Simulation summary

1. hP16-WB3 (P63/mmc): r2SCAN+SOC density of states within about 0.4 eV of the Fermi energy 0.084 states/eV per atom
2. MoPt2 (Immm), (100) surface, 8.2 Å film: HSEsol+SOC (remark: doubtful: it includes the strain energy of another functional's geometry) γ_surf 2.87 J m⁻²